DFT results

## Pr5Si2O8(SeO3)3F [P-1], Pr vacancy, site 2i at 0.35 0.47 0.26
r²SCAN with HSE06 band edges results
remark: further charges may be stable
N$_{unpaired}$ (excluding 4f, q = +3): 0.00
N$_{unpaired}$ (excluding 4f, q = +1): 0.00
N$_{unpaired}$ (excluding 4f, q = -1): 0.00
N$_{unpaired}$ (excluding 4f, q = -2): 1
N$_{unpaired}$ (excluding 4f, q = -3): 0.00

## Au$_{0.254}$Al$_{0.746}$ [Fm$\bar{3}$m], chemically disordered alloy
r2SCAN results
atomic volume: 16.1 Å³ per atom

## Sr3Ga2P4 [C2/c], Si on Ga's site, in the growth that favours it most
r²SCAN with HSE06 band edges results
formation energy for E$_{F}$ in the middle of the band gap: 0.54 eV

## Cd1 Cs1 Se3 Y1 [Cmcm], $\mathrm{V_{Se}}$, on the 8f position with (x, y, z) = (0, 0.38, 0.54)
DD-RSH-CAM results
remark: further charges may be stable
double donor level (1+/2+) above E$_{v}$: 1.52 eV
double donor level (1+/2+) below E$_{c}$: 2.26 eV
donor level (0/1+) above E$_{v}$: 1.73 eV
donor level (0/1+) below E$_{c}$: 2.05 eV